Calculated properties

crystal, space group, case, theory, remark, net spin moment [Bohr magnetons per atom]
Mn1 Ni5, "Cmmm, No. 65", -, r2SCAN meta-GGA, -, 1.17
Co2 Fe1 Ni4, "R3m, No. 160", -, r2SCAN meta-GGA, -, 1.34
Al1 Co4, "C2/m, No. 12", -, DFT (PBEsol), -, 1.11
L21 MnFe2Ge (110), -, 4.0 Å film, r²SCAN+SOC, -, 2.25
TaMn4Cd, F-43m, -, AM05, -, 0.32
Fe1 Li1 O6 Pb2, -, "(010)-cut slab, about 8 Å thick (on the ordered crystal's own axes), with Sn for the outermost Pb", DFT-LDA, -, 0.40
ScFeAl2, P4/mmm, "(110) surface, 6.2 Å film", r2SCAN meta-GGA, -, 0.67
Mn1 Sc1 Si1 (100), "P4/nmm, No. 129", 9.4 Å film, r2SCAN meta-GGA, -, 0.98
MnB (manganese monoboride), "Cmcm, No. 63", "(100) surface plane, 8.7 Å film", SOGGA, -, 1.07
NiGaO3, -, "(001) film, about 9 Å thick ({0001} on the underlying hexagonal axes), with Al for the outermost Ga", DFT (PBEsol), -, 0.20
Bi1 Fe1 O6 Pb2, "C2/m, No. 12", -, r²SCAN+rVV10, not the ground state, 0.30
Na1 Sm1 Te2 (11-20), "R-3m, No. 166", 4.5 Å film, PBEsol+SOC, -, 1.25
Ca1 Ge2 Mn1 Pd1 (100), "I-4m2, No. 119", 6.2 Å film, MS0, -, 0.80
P2 Ru2 Tb1, "I4/mmm, No. 139", -, PBEsol+U+SOC, -, 1.21
Mn2Fe2PdNi, Amm2, -, r2SCAN meta-GGA, -, 2.22
Fe5WSi4, P4/mmm, "(110) surface, 3.8 Å film", r2SCAN meta-GGA, -, 0.72
Co5 Cu1 Ti4 (101), "P4/mmm, No. 123", 8.7 Å film, DFT (PBEsol), -, 0.19
Al3 Co1 Sn2 Zr3, "P-62m, No. 189", -, HSEsol, -, 0.17
Co2Pt, Pnma, "(100) surface, 7.7 Å film", HSE03, "doubtful: the cells may be in different spin or electronic states, so their differences needn't come from the stated change", 1.54
Ni2 Pd1 Pt1 (11-20), "R3m, No. 160", 4.0 Å film, r2SCAN meta-GGA, -, 0.69
ferberite (iron tungstate), "P2/c, No. 13", "(001) surface plane, 9.8 Å film", DFT-LDA, -, 0.67
Fe1 Pt5 (10-10), "P-62m, No. 189", 8.2 Å film, HSE03, -, 1.02
Ge2 Mn1 Ni1 Sr1 (100), "I-4m2, No. 119", 6.2 Å film, HSE06 hybrid DFT, -, 0.74
Ba1 N3 V1 (100), "Cmcm, No. 63", 8.5 Å film, MS0, -, 0.15